Relaxed structures from a DFT study of atomic I adsorbed on Al-terminated Al3Ta(110) precovered with 9.3 C per nm²

They can include metastable forms and reference structures, such as a clean host or a free molecule. Learned potentials proposed many of the starting structures, and made any amorphous part.

A slab (Al66C13ITa18), relaxed in rev-vdW-DF2 with the first 48 atoms held:
98
Lattice="10.8783 0 0 -2.7196 12.8247 0 0 0 25" pbc="T T F"
Al 1.36 2.138 6
Al 4.079 2.138 6
Al 6.799 2.138 6
Al 9.518 2.138 6
Al -1.36 6.412 6
Al 1.36 6.412 6
Al 4.079 6.412 6
Al 6.799 6.412 6
Al -1.36 10.687 6
Al 1.36 10.687 6
Al 4.079 10.687 6
Al 6.799 10.687 6
Al 0 0 7.36
Ta 2.72 0 7.36
Al 5.439 0 7.36
Ta 8.159 0 7.36
Ta 0 4.275 7.36
Al 2.72 4.275 7.36
Ta 5.439 4.275 7.36
Al 8.159 4.275 7.36
Al 0 8.55 7.36
Ta 2.72 8.55 7.36
Al 5.439 8.55 7.36
Ta 8.159 8.55 7.36
Al 1.36 2.138 8.72
Al 4.079 2.138 8.72
Al 6.799 2.138 8.72
Al 9.518 2.138 8.72
Al -1.36 6.412 8.72
Al 1.36 6.412 8.72
Al 4.079 6.412 8.72
Al 6.799 6.412 8.72
Al -1.36 10.687 8.72
Al 1.36 10.687 8.72
Al 4.079 10.687 8.72
Al 6.799 10.687 8.72
Ta 0 0 10.079
Al 2.72 0 10.079
Ta 5.439 0 10.079
Al 8.159 0 10.079
Al 0 4.275 10.079
Ta 2.72 4.275 10.079
Al 5.439 4.275 10.079
Ta 8.159 4.275 10.079
Ta 0 8.55 10.079
Al 2.72 8.55 10.079
Ta 5.439 8.55 10.079
Al 8.159 8.55 10.079
Al 1.229 2.156 11.244
Al 9.472 2.061 11.303
Al 4.049 2.194 11.265
Al 6.712 2.159 11.272
Al 4.028 10.675 11.338
Al 1.473 6.348 11.425
Al 6.87 6.408 11.362
Al -1.367 10.663 11.432
Al -1.277 6.351 11.511
Al 4.196 6.422 11.55
Al 6.777 10.702 11.473
Al 1.365 10.791 11.633
Ta 2.566 0.45 12.72
Al 8.123 3.729 12.833
Ta -0.094 3.99 12.807
Ta 2.719 8.448 12.827
Ta 8.236 8.423 12.777
Ta 7.893 0.298 12.913
Ta 5.444 4.117 12.883
Al 0.01 0.04 12.968
Al 0.024 8.689 13.023
C 5.113 10.953 13.031
Al 2.578 3.61 13.079
Al 5.239 0.755 13.241
Al 5.571 9.023 13.18
C 1.158 2.106 13.363
C 6.702 2.221 13.384
C -1.064 6.949 13.631
C 1.699 10.13 13.739
C 4.379 7.532 13.822
Al 6.191 6.651 13.855
Al 0.876 6.351 13.996
Al 3.427 11.142 14.079
C 6.997 4.937 14.233
C 9.419 0.339 14.295
C 7.236 9.557 14.294
Al -1.852 10.331 14.316
C -1.165 12.094 14.327
C 3.969 4.156 14.358
C 9.494 3.662 14.54
Al 8.847 5.539 14.55
Al 3.355 6.042 14.643
C 3.879 0.77 14.733
Al 6.307 11.25 14.69
Al 0.746 11.623 14.651
Al 10.427 1.979 14.852
Al 7.272 3.16 15.186
Al 1.927 1.026 15.299
Al 4.703 2.53 15.31
I 4.437 10.913 16.623

A slab (Al66C13ITa18), relaxed in rev-vdW-DF2 with the first 48 atoms held:
98
Lattice="10.8783 0 0 -2.7196 12.8247 0 0 0 25" pbc="T T F"
Al 1.36 2.138 6
Al 4.079 2.138 6
Al 6.799 2.138 6
Al 9.518 2.138 6
Al -1.36 6.412 6
Al 1.36 6.412 6
Al 4.079 6.412 6
Al 6.799 6.412 6
Al -1.36 10.687 6
Al 1.36 10.687 6
Al 4.079 10.687 6
Al 6.799 10.687 6
Al 0 0 7.36
Ta 2.72 0 7.36
Al 5.439 0 7.36
Ta 8.159 0 7.36
Ta 0 4.275 7.36
Al 2.72 4.275 7.36
Ta 5.439 4.275 7.36
Al 8.159 4.275 7.36
Al 0 8.55 7.36
Ta 2.72 8.55 7.36
Al 5.439 8.55 7.36
Ta 8.159 8.55 7.36
Al 1.36 2.138 8.72
Al 4.079 2.138 8.72
Al 6.799 2.138 8.72
Al 9.518 2.138 8.72
Al -1.36 6.412 8.72
Al 1.36 6.412 8.72
Al 4.079 6.412 8.72
Al 6.799 6.412 8.72
Al -1.36 10.687 8.72
Al 1.36 10.687 8.72
Al 4.079 10.687 8.72
Al 6.799 10.687 8.72
Ta 0 0 10.079
Al 2.72 0 10.079
Ta 5.439 0 10.079
Al 8.159 0 10.079
Al 0 4.275 10.079
Ta 2.72 4.275 10.079
Al 5.439 4.275 10.079
Ta 8.159 4.275 10.079
Ta 0 8.55 10.079
Al 2.72 8.55 10.079
Ta 5.439 8.55 10.079
Al 8.159 8.55 10.079
Al 1.355 10.679 11.232
Al 1.339 2.093 11.347
Al -1.364 10.675 11.308
Al 6.842 10.728 11.298
Al 4.155 10.752 11.29
Al -1.365 6.46 11.39
Al 6.716 2.097 11.521
Al 9.457 2.117 11.483
Al 6.773 6.428 11.488
Al 1.376 6.481 11.544
Al 4.002 2.103 11.571
Al 4.201 6.513 11.878
Ta 2.853 8.883 12.688
Ta 8.093 0.022 12.767
Al 8.287 4.553 12.835
Ta 8.254 8.688 12.837
Al 2.727 12.35 12.833
Ta 0.021 12.506 12.755
Ta 5.432 4.11 12.888
Al 5.448 8.968 12.856
Al -2.639 12.692 12.865
Ta 0.125 4.105 12.953
Al 2.759 4.543 13.004
Al 0.086 8.931 13.037
C 8.131 6.628 13.051
C -1.24 10.624 13.373
C 4.093 10.798 13.411
C 6.476 1.065 13.588
C 1.16 5.873 13.627
C 3.84 2.999 13.75
Al 2.026 2.035 13.924
C 4.119 7.65 13.88
C 6.943 4.181 14.265
Al -0.843 6.566 14.29
C 0.308 2.772 14.425
C 6.798 9.29 14.388
C 6.993 12.373 14.406
Al 4.714 1.347 14.485
C 1.444 9.122 14.54
C 1.347 12.242 14.495
Al 7.436 2.364 14.728
Al 2.216 7.256 14.67
Al 5.657 10.914 14.714
Al 9.768 1.509 14.876
Al 2.636 10.684 14.85
Al 8.252 10.744 14.877
Al 5.817 7.581 15.009
Al 0.012 10.705 15.049
Al 7.665 5.848 15.061
I 4.235 10.837 17.015

A slab (Al66C13ITa18), relaxed in rev-vdW-DF2 with the first 48 atoms held:
98
Lattice="10.8783 0 0 -2.7196 12.8247 0 0 0 25" pbc="T T F"
Al 1.36 2.138 6
Al 4.079 2.138 6
Al 6.799 2.138 6
Al 9.518 2.138 6
Al -1.36 6.412 6
Al 1.36 6.412 6
Al 4.079 6.412 6
Al 6.799 6.412 6
Al -1.36 10.687 6
Al 1.36 10.687 6
Al 4.079 10.687 6
Al 6.799 10.687 6
Al 0 0 7.36
Ta 2.72 0 7.36
Al 5.439 0 7.36
Ta 8.159 0 7.36
Ta 0 4.275 7.36
Al 2.72 4.275 7.36
Ta 5.439 4.275 7.36
Al 8.159 4.275 7.36
Al 0 8.55 7.36
Ta 2.72 8.55 7.36
Al 5.439 8.55 7.36
Ta 8.159 8.55 7.36
Al 1.36 2.138 8.72
Al 4.079 2.138 8.72
Al 6.799 2.138 8.72
Al 9.518 2.138 8.72
Al -1.36 6.412 8.72
Al 1.36 6.412 8.72
Al 4.079 6.412 8.72
Al 6.799 6.412 8.72
Al -1.36 10.687 8.72
Al 1.36 10.687 8.72
Al 4.079 10.687 8.72
Al 6.799 10.687 8.72
Ta 0 0 10.079
Al 2.72 0 10.079
Ta 5.439 0 10.079
Al 8.159 0 10.079
Al 0 4.275 10.079
Ta 2.72 4.275 10.079
Al 5.439 4.275 10.079
Ta 8.159 4.275 10.079
Ta 0 8.55 10.079
Al 2.72 8.55 10.079
Ta 5.439 8.55 10.079
Al 8.159 8.55 10.079
Al 1.237 2.081 11.197
Al 9.41 2.062 11.309
Al 4.042 2.18 11.255
Al 6.713 2.22 11.31
Al 4.188 6.406 11.409
Al 6.842 6.398 11.36
Al 4.176 10.725 11.411
Al 6.907 10.685 11.42
Al -1.287 6.329 11.534
Al -1.31 10.678 11.502
Al 1.412 6.333 11.601
Al 1.391 10.737 11.581
Ta -0.051 3.889 12.617
Ta 2.524 0.401 12.724
Ta 8.271 8.408 12.724
Ta 7.778 0.285 12.905
Ta 5.381 4.199 12.882
Al 10.781 0.159 12.978
Al 2.566 3.562 12.96
Ta 2.937 8.523 12.997
Al 8.149 3.823 13.062
Al 0.158 8.619 13.145
Al 5.153 1 13.335
C 1.131 2.091 13.312
C 6.716 2.298 13.42
Al 5.727 9.16 13.379
C 4.888 10.938 13.519
C 1.629 7.085 13.67
C 1.528 10.165 13.704
C -1.426 7.166 13.777
Al 6.197 6.706 13.876
Al 3.073 11.388 13.942
Al 0.129 5.972 14.088
C 4.473 7.717 14.089
C 9.272 0.663 14.231
C 3.812 4.245 14.315
C 6.916 4.931 14.335
C -1.39 12.068 14.26
Al 3.316 6.162 14.369
Al 8.422 10.427 14.391
C 9.909 4.215 14.472
C 3.711 0.705 14.712
Al 0.463 11.533 14.702
Al 10.365 2.262 14.846
Al 6.146 11.654 15.027
Al 8.588 5.673 15.072
Al 1.719 1.012 15.251
Al 6.614 3.188 15.277
Al 4.116 2.572 15.448
I 8.61 6.501 17.467
